Relaxed structures from a DFT study of Cr on Al's site at the 1/2⟨110⟩ 60° dislocation in Al (Fm-3m)

They can include metastable forms and reference structures, such as a clean host or a free molecule. Learned potentials proposed many of the starting structures, and made any amorphous part.

The defect in the dipole's cell (Al629Cr, net moment 0.6 μB), relaxed in PBEsol with the first 423 atoms held:
630
Lattice="43.3893 0 -0.7098 1.2841 27.7781 0.7352 0 0 8.5178" pbc="T T T"
Al 25.912 0.876 -0.267
Al 20.826 1.059 -0.305
Al 42.283 10.453 -0.291
Al 39.009 12.646 -0.262
Al 30.989 0.85 -0.162
Al 27.617 3.15 -0.191
Al 22.583 3.271 -0.233
Al 24.313 5.518 -0.17
Al 40.767 8.048 -0.192
Al 37.442 10.248 -0.186
Al 36.067 0.99 -0.058
Al 32.639 3.179 -0.118
Al 37.671 3.33 -0.068
Al 29.294 5.449 -0.14
Al 34.268 5.519 -0.109
Al 39.254 5.678 -0.104
Al 35.867 7.873 -0.133
Al 41.154 1.187 -0.003
Al 42.734 3.523 -0.03
Al 2.209 8.272 0.344
Al 3.698 10.674 0.251
Al 0.896 5.864 0.652
Al 35.736 26.431 0.666
Al 2.873 1.386 0.794
Al 4.491 3.717 0.83
Al 39.265 24.295 0.781
Al 44.328 24.488 0.819
Al 40.845 26.63 0.753
Al 41.233 19.77 0.943
Al 42.745 22.14 0.854
Al 8.019 1.49 0.991
Al 42.991 15.171 1.014
Al 39.718 17.365 1.043
Al 23.372 0.953 1.127
Al 18.273 1.177 1.109
Al 13.153 1.408 1.09
Al 9.747 3.768 1.118
Al 6.125 5.994 1.135
Al 41.42 12.756 1.096
Al 28.449 0.841 1.194
Al 25.104 3.194 1.203
Al 20.053 3.373 1.179
Al 14.944 3.61 1.175
Al 21.814 5.596 1.242
Al 43.195 8.152 1.166
Al 39.868 10.345 1.187
Al 33.527 0.907 1.316
Al 30.129 3.143 1.265
Al 35.153 3.246 1.332
Al 26.805 5.466 1.262
Al 31.78 5.468 1.298
Al 36.758 5.592 1.316
Al 16.768 5.804 1.251
Al 41.759 5.77 1.322
Al 11.492 6.012 1.274
Al 18.676 8.045 1.302
Al 38.322 7.954 1.264
Al 13.914 8.303 1.338
Al 38.609 1.086 1.392
Al 40.196 3.424 1.367
Al 9.278 8.399 1.398
Al 15.6 10.571 1.396
Al 10.841 10.766 1.463
Al 12.485 13.056 1.479
Al 14.131 15.335 1.505
Al 9.285 15.421 1.545
Al 15.8 17.611 1.541
Al 2.543 26.828 1.519
Al 4.59 8.361 1.597
Al 6.091 10.733 1.584
Al 7.673 13.087 1.55
Al 4.438 15.35 1.617
Al 1.169 17.57 1.647
Al 6.042 17.709 1.586
Al 10.927 17.733 1.557
Al 2.744 19.945 1.594
Al 12.593 20.028 1.586
Al 7.667 20.05 1.58
Al 4.342 22.299 1.57
Al 14.298 22.302 1.631
Al 9.317 22.37 1.6
Al 5.97 24.639 1.578
Al 7.621 26.969 1.622
Al 2.851 12.971 1.67
Al 16.026 24.549 1.694
Al 10.992 24.67 1.651
Al 12.698 26.944 1.728
Al 1.298 10.569 1.763
Al 17.784 26.762 1.766
Al 1.9 3.621 2.147
Al 38.295 26.529 2.14
Al 0.314 1.288 2.159
Al 3.465 5.945 2.217
Al 36.709 24.197 2.152
Al 41.802 24.394 2.223
Al 43.389 26.731 2.198
Al 5.437 1.463 2.298
Al 43.678 19.864 2.326
Al 40.24 22.048 2.268
Al 7.12 3.751 2.441
Al 43.83 12.869 2.449
Al 42.132 17.473 2.403
Al 20.826 1.059 2.534
Al 15.714 1.298 2.523
Al 10.59 1.477 2.476
Al 42.283 10.453 2.548
Al 40.58 15.061 2.495
Al 25.912 0.876 2.572
Al 27.617 3.15 2.649
Al 22.583 3.271 2.606
Al 17.508 3.488 2.596
Al 12.357 3.721 2.583
Al 40.767 8.048 2.648
Al 39.009 12.646 2.577
Al 30.989 0.85 2.677
Al 32.639 3.179 2.722
Al 29.294 5.449 2.7
Al 24.312 5.518 2.669
Al 34.268 5.519 2.73
Al 19.304 5.694 2.663
Al 39.254 5.678 2.736
Al 14.176 5.92 2.684
Al 8.78 6.023 2.666
Al 35.867 7.873 2.706
Al 16.274 8.166 2.736
Al 37.442 10.248 2.653
Al 36.067 0.99 2.781
Al 41.154 1.187 2.837
Al 37.671 3.33 2.771
Al 42.734 3.523 2.809
Al 11.592 8.408 2.785
Al 17.988 10.436 2.791
Al 13.221 10.698 2.846
Al 6.946 8.365 2.88
Al 8.466 10.761 2.934
Al 14.886 12.964 2.875
Al 10.078 13.096 2.929
Al 16.541 15.235 2.907
Al 11.711 15.399 2.942
Al 5.264 13.044 3.023
Al 6.861 15.402 2.995
Al 3.602 17.651 3.031
Al 8.484 17.739 2.988
Al 13.367 17.689 2.969
Al 5.204 20.01 3.003
Al 15.051 19.967 3.008
Al 10.131 20.057 3.002
Al 1.852 22.226 2.984
Al 6.83 22.35 3.002
Al 11.806 22.353 3.037
Al 3.457 24.572 2.968
Al 8.481 24.676 3.034
Al 5.082 26.911 2.983
Al 3.698 10.674 3.091
Al 2.017 15.271 3.087
Al 16.796 22.224 3.058
Al 18.557 24.448 3.121
Al 13.506 24.626 3.097
Al 10.161 26.978 3.105
Al 2.209 8.272 3.184
Al 20.337 26.644 3.191
Al 15.237 26.868 3.173
Al 0.896 5.864 3.491
Al 35.736 26.431 3.505
Al 2.873 1.386 3.633
Al 39.265 24.295 3.62
Al 40.845 26.63 3.592
Al 4.491 3.717 3.669
Al 42.745 22.14 3.694
Al 44.328 24.488 3.658
Al 8.019 1.49 3.83
Al 41.233 19.77 3.782
Al 18.273 1.177 3.948
Al 13.153 1.408 3.929
Al 41.42 12.756 3.935
Al 42.991 15.171 3.853
Al 39.718 17.365 3.882
Al 28.449 0.841 4.033
Al 23.372 0.953 3.966
Al 25.104 3.194 4.042
Al 20.053 3.373 4.018
Al 14.944 3.61 4.014
Al 9.747 3.768 3.958
Al 6.125 5.994 3.974
Al 43.195 8.152 4.005
Al 39.868 10.345 4.027
Al 30.129 3.143 4.105
Al 26.805 5.466 4.102
Al 31.78 5.468 4.137
Al 21.814 5.596 4.082
Al 16.768 5.804 4.09
Al 11.492 6.012 4.114
Al 18.676 8.045 4.142
Al 38.322 7.954 4.104
Al 33.527 0.907 4.155
Al 38.609 1.086 4.231
Al 35.153 3.246 4.171
Al 40.196 3.424 4.206
Al 36.758 5.592 4.155
Al 41.759 5.77 4.161
Al 13.914 8.303 4.177
Al 9.278 8.399 4.238
Al 15.6 10.571 4.235
Al 10.841 10.766 4.302
Al 12.485 13.056 4.318
Al 14.131 15.335 4.344
Al 4.59 8.361 4.436
Al 6.091 10.733 4.423
Al 7.673 13.087 4.389
Al 9.285 15.421 4.384
Al 15.8 17.611 4.38
Al 6.042 17.709 4.425
Al 10.927 17.733 4.397
Al 2.744 19.945 4.433
Al 12.593 20.028 4.425
Al 7.667 20.05 4.419
Al 4.342 22.299 4.409
Al 9.317 22.37 4.44
Al 5.97 24.639 4.417
Al 2.543 26.828 4.358
Al 2.851 12.971 4.509
Al 4.438 15.35 4.456
Al 1.169 17.57 4.487
Al 14.298 22.302 4.47
Al 16.026 24.549 4.533
Al 10.992 24.67 4.49
Al 7.621 26.969 4.461
Al 1.298 10.569 4.602
Al 17.784 26.762 4.605
Al 12.698 26.944 4.567
Al 0.314 1.288 4.998
Al 1.9 3.621 4.986
Al 36.709 24.197 4.991
Al 38.295 26.529 4.98
Al 43.389 26.731 5.037
Al 5.437 1.463 5.137
Al 3.465 5.945 5.056
Al 40.24 22.048 5.107
Al 41.802 24.394 5.062
Al 42.132 17.473 5.243
Al 43.678 19.864 5.165
Al 10.59 1.477 5.316
Al 7.12 3.751 5.281
Al 43.83 12.869 5.289
Al 40.58 15.061 5.334
Al 25.912 0.876 5.411
Al 20.826 1.059 5.374
Al 15.714 1.298 5.362
Al 22.583 3.271 5.445
Al 17.508 3.488 5.436
Al 12.357 3.721 5.422
Al 42.283 10.453 5.387
Al 39.009 12.646 5.417
Al 30.989 0.85 5.516
Al 27.617 3.15 5.488
Al 29.294 5.449 5.539
Al 24.312 5.518 5.508
Al 19.304 5.694 5.502
Al 14.176 5.92 5.523
Al 8.78 6.023 5.506
Al 35.867 7.873 5.545
Al 40.767 8.048 5.487
Al 37.442 10.248 5.493
Al 36.067 0.99 5.62
Al 32.639 3.179 5.561
Al 37.671 3.33 5.61
Al 42.734 3.523 5.648
Al 34.268 5.519 5.57
Al 39.254 5.678 5.575
Al 16.274 8.166 5.576
Al 11.592 8.408 5.624
Al 17.988 10.436 5.63
Al 41.154 1.187 5.676
Al 6.946 8.365 5.72
Al 13.221 10.698 5.685
Al 14.886 12.964 5.714
Al 16.541 15.235 5.746
Al 8.466 10.761 5.773
Al 10.078 13.096 5.768
Al 6.861 15.402 5.835
Al 11.711 15.399 5.781
Al 8.484 17.739 5.827
Al 13.367 17.689 5.809
Al 5.204 20.01 5.842
Al 15.051 19.967 5.847
Al 10.131 20.057 5.841
Al 1.852 22.226 5.823
Al 6.83 22.35 5.841
Al 3.457 24.572 5.807
Al 5.082 26.911 5.823
Al 3.698 10.674 5.93
Al 5.264 13.044 5.863
Al 2.017 15.271 5.926
Al 3.602 17.651 5.871
Al 16.796 22.224 5.897
Al 11.806 22.353 5.877
Al 13.506 24.626 5.936
Al 8.481 24.676 5.873
Al 10.161 26.978 5.945
Al 2.209 8.272 6.023
Al 18.557 24.448 5.96
Al 20.337 26.644 6.031
Al 15.237 26.868 6.012
Al 0.896 5.864 6.33
Al 35.736 26.431 6.344
Al 40.845 26.63 6.432
Al 2.873 1.386 6.472
Al 4.491 3.717 6.508
Al 42.745 22.14 6.533
Al 39.265 24.295 6.459
Al 44.328 24.488 6.497
Al 41.233 19.77 6.622
Al 8.019 1.49 6.669
Al 42.991 15.171 6.692
Al 39.718 17.365 6.722
Al 23.372 0.953 6.806
Al 18.273 1.177 6.787
Al 13.153 1.408 6.769
Al 9.747 3.768 6.797
Al 6.125 5.994 6.814
Al 43.195 8.152 6.845
Al 41.42 12.756 6.775
Al 28.449 0.841 6.873
Al 30.129 3.143 6.944
Al 25.104 3.194 6.882
Al 20.053 3.373 6.858
Al 14.944 3.61 6.853
Al 26.805 5.466 6.941
Al 21.814 5.596 6.921
Al 16.768 5.804 6.929
Al 38.322 7.954 6.943
Al 39.868 10.345 6.866
Al 33.527 0.907 6.995
Al 35.153 3.246 7.01
Al 40.196 3.424 7.046
Al 31.78 5.468 6.976
Al 36.758 5.592 6.995
Al 41.759 5.77 7
Al 11.493 6.012 6.953
Al 18.676 8.045 6.981
Al 13.914 8.303 7.016
Al 38.609 1.086 7.071
Al 9.278 8.399 7.077
Al 15.6 10.571 7.074
Al 10.841 10.766 7.142
Al 7.673 13.087 7.228
Al 12.485 13.056 7.157
Al 14.131 15.335 7.183
Al 9.285 15.421 7.223
Al 15.8 17.611 7.219
Al 10.927 17.733 7.236
Al 4.342 22.299 7.248
Al 2.543 26.828 7.197
Al 4.59 8.361 7.275
Al 6.091 10.733 7.262
Al 2.851 12.971 7.348
Al 4.438 15.35 7.295
Al 1.169 17.57 7.326
Al 6.042 17.709 7.265
Al 2.744 19.945 7.273
Al 12.593 20.028 7.264
Al 7.667 20.05 7.258
Al 14.298 22.302 7.31
Al 9.317 22.37 7.279
Al 5.97 24.639 7.256
Al 10.992 24.67 7.33
Al 7.621 26.969 7.301
Al 1.298 10.569 7.442
Al 16.026 24.549 7.372
Al 17.784 26.762 7.445
Al 12.698 26.944 7.406
Al 0.314 1.288 7.838
Al 1.9 3.621 7.826
Al 36.709 24.197 7.831
Al 38.295 26.529 7.819
Al 3.465 5.945 7.895
Al 40.24 22.048 7.947
Al 41.802 24.394 7.901
Al 43.389 26.731 7.876
Al 5.437 1.463 7.977
Al 43.678 19.864 8.005
Al 7.12 3.751 8.12
Al 43.83 12.869 8.128
Al 42.132 17.473 8.082
Al 15.714 1.298 8.202
Al 10.59 1.477 8.155
Al 40.58 15.061 8.174
Al 17.508 3.488 8.275
Al 12.357 3.721 8.262
Al 19.304 5.694 8.341
Al 8.78 6.023 8.345
Al 14.176 5.92 8.362
Al 16.274 8.166 8.415
Al 11.592 8.408 8.464
Al 17.988 10.436 8.47
Al 13.221 10.698 8.524
Al 6.946 8.365 8.559
Al 8.466 10.761 8.613
Al 14.886 12.964 8.553
Al 10.078 13.096 8.607
Al 16.541 15.235 8.586
Al 11.711 15.399 8.621
Al 13.367 17.689 8.648
Al 3.457 24.572 8.647
Al 5.264 13.044 8.702
Al 6.861 15.402 8.674
Al 3.602 17.651 8.71
Al 8.484 17.739 8.667
Al 5.204 20.01 8.681
Al 15.051 19.967 8.687
Al 10.131 20.057 8.68
Al 1.852 22.226 8.663
Al 16.796 22.224 8.737
Al 6.83 22.35 8.681
Al 11.806 22.353 8.716
Al 8.481 24.676 8.713
Al 5.082 26.911 8.662
Al 2.017 15.271 8.766
Al 18.557 24.448 8.8
Al 13.506 24.626 8.776
Al 10.161 26.978 8.784
Al 20.337 26.644 8.87
Al 15.237 26.868 8.852
Al 34.187 12.457 -0.156
Al 26.022 7.796 -0.126
Al 30.943 7.769 -0.119
Al 21.112 7.945 -0.125
Al 27.687 10.116 -0.096
Al 32.568 10.108 -0.124
Al 22.82 10.224 -0.078
Al 29.331 12.433 -0.083
Al 30.982 14.695 -0.093
Al 24.496 12.509 -0.044
Al 26.184 14.856 -0.021
Al 29.332 19.305 0.047
Al 27.047 21.748 0.186
Al 32.453 21.81 0.328
Al 28.83 24.018 0.337
Al 23.657 24.221 0.282
Al 25.459 26.408 0.373
Al 30.576 26.318 0.471
Al 34.111 24.092 0.64
Al 37.71 21.954 0.81
Al 38.171 14.95 1.141
Al 36.392 19.547 1.113
Al 36.598 12.546 1.215
Al 34.903 17.143 1.213
Al 28.478 7.766 1.295
Al 33.405 7.808 1.298
Al 23.564 7.861 1.291
Al 25.255 10.144 1.328
Al 30.122 10.087 1.311
Al 35.009 10.164 1.27
Al 31.763 12.406 1.307
Al 28.527 14.797 1.325
Al 33.363 14.758 1.282
Al 30.1 17.03 1.324
Al 20.395 10.324 1.354
Al 26.91 12.47 1.353
Al 22.078 12.602 1.39
Al 17.28 12.84 1.433
Al 23.762 14.88 1.42
Al 25.47 17.123 1.387
Al 31.647 19.428 1.41
Al 18.947 15.117 1.466
Al 20.646 17.39 1.507
Al 27.057 19.318 1.451
Al 22.349 19.672 1.568
Al 17.506 19.878 1.587
Al 29.787 21.768 1.612
Al 24.389 21.92 1.629
Al 19.3 22.126 1.638
Al 26.248 24.084 1.715
Al 21.097 24.337 1.704
Al 28.016 26.339 1.822
Al 22.898 26.526 1.778
Al 31.465 24.053 1.86
Al 33.162 26.348 2.004
Al 35.139 21.868 2.095
Al 38.803 19.666 2.422
Al 37.311 17.249 2.537
Al 35.761 14.848 2.636
Al 26.019 7.794 2.714
Al 30.941 7.773 2.72
Al 21.111 7.943 2.714
Al 27.686 10.095 2.738
Al 32.564 10.109 2.718
Al 29.325 12.416 2.748
Al 34.177 12.462 2.685
Al 30.918 14.739 2.743
Al 27.789 17.034 2.741
Al 32.494 17.074 2.711
Al 34.011 19.446 2.697
Al 22.815 10.216 2.757
Al 24.481 12.485 2.792
Al 19.676 12.715 2.832
Al 26.125 14.752 2.829
Al 21.345 14.994 2.863
Al 23.051 17.266 2.897
Al 18.23 17.508 2.947
Al 29.348 19.429 2.911
Al 24.753 19.51 2.937
Al 19.948 19.774 3
Al 27.069 21.76 3.026
Al 21.831 22.021 3.05
Al 23.663 24.214 3.127
Al 32.479 21.821 3.166
Al 28.837 24.037 3.175
Al 25.46 26.408 3.212
Al 30.581 26.32 3.31
Al 34.115 24.097 3.479
Al 37.709 21.954 3.649
Al 38.172 14.95 3.982
Al 36.395 19.547 3.954
Al 28.479 7.77 4.138
Al 33.406 7.807 4.137
Al 23.562 7.857 4.131
Al 35.007 10.166 4.109
Al 31.747 12.424 4.145
Al 36.594 12.547 4.052
Al 33.337 14.771 4.116
Al 34.9 17.14 4.05
Al 25.248 10.136 4.17
Al 30.122 10.093 4.151
Al 20.394 10.32 4.194
Al 26.904 12.416 4.198
Al 22.074 12.595 4.234
Al 28.515 14.756 4.217
Al 30.101 17.071 4.217
Al 31.682 19.444 4.25
Al 17.285 12.841 4.272
Al 23.726 14.858 4.261
Al 18.95 15.119 4.307
Al 25.445 17.099 4.275
Al 20.651 17.391 4.346
Al 27.055 19.338 4.336
Al 22.375 19.662 4.403
Al 17.505 19.88 4.425
Al 29.814 21.795 4.459
Al 24.417 21.89 4.458
Al 19.302 22.125 4.478
Al 21.1 24.336 4.542
Al 26.251 24.079 4.558
Al 22.895 26.528 4.617
Al 31.481 24.059 4.701
Al 28.017 26.334 4.663
Al 33.168 26.353 4.846
Al 35.14 21.872 4.937
Al 38.802 19.665 5.263
Al 37.309 17.248 5.376
Al 34.175 12.465 5.522
Al 35.759 14.848 5.468
Al 34.02 19.45 5.543
Al 26.019 7.793 5.554
Al 30.94 7.772 5.56
Al 21.111 7.944 5.554
Al 27.686 10.091 5.586
Al 32.565 10.108 5.552
Al 22.815 10.216 5.603
Al 29.327 12.411 5.598
Al 24.481 12.484 5.635
Al 26.124 14.75 5.644
Al 30.915 14.747 5.606
Al 32.501 17.073 5.555
Al 19.677 12.716 5.673
Al 21.348 14.996 5.711
Al 23.054 17.266 5.746
Al 29.349 19.424 5.708
Al 27.77 17.048 5.764
Al 18.229 17.508 5.786
Al 24.748 19.519 5.815
Al 19.95 19.773 5.833
Al 27.07 21.749 5.875
Al 21.826 22.025 5.887
Al 32.459 21.805 6.01
Al 28.842 24.025 6.02
Al 23.663 24.217 5.957
Al 25.46 26.408 6.053
Al 30.582 26.32 6.15
Al 34.108 24.093 6.319
Al 37.711 21.954 6.491
Al 38.171 14.95 6.819
Al 36.399 19.547 6.796
Al 35.008 10.164 6.947
Al 36.597 12.546 6.892
Al 33.361 14.761 6.949
Al 34.907 17.142 6.889
Al 28.479 7.765 6.979
Al 33.406 7.807 6.976
Al 23.566 7.86 6.971
Al 25.255 10.142 7.013
Al 30.123 10.084 6.993
Al 20.396 10.323 7.034
Al 31.762 12.406 6.98
Al 26.911 12.465 7.041
Al 22.079 12.602 7.076
Al 17.281 12.84 7.111
Al 28.526 14.796 7.101
Al 23.763 14.879 7.104
Al 18.948 15.117 7.149
Al 30.092 17.046 7.099
Al 31.653 19.421 7.092
Al 25.462 17.133 7.172
Al 20.648 17.39 7.185
Al 27.051 19.318 7.227
Al 22.348 19.677 7.239
Al 17.506 19.879 7.264
Al 29.761 21.738 7.318
Al 24.387 21.924 7.292
Al 19.299 22.127 7.316
Al 26.254 24.078 7.395
Al 21.095 24.34 7.381
Al 31.455 24.043 7.535
Al 28.017 26.335 7.503
Al 22.896 26.526 7.456
Al 33.158 26.344 7.685
Al 35.13 21.866 7.774
Al 38.805 19.667 8.103
Al 37.312 17.25 8.215
Al 35.763 14.845 8.31
Al 32.507 17.055 8.392
Al 34.002 19.444 8.378
Al 19.677 12.719 8.511
Al 21.361 15 8.546
Cr 27.799 17.056 8.503
Al 23.051 17.284 8.581
Al 18.227 17.508 8.626
Al 24.698 19.578 8.644
Al 19.945 19.777 8.675
Al 21.818 22.03 8.729
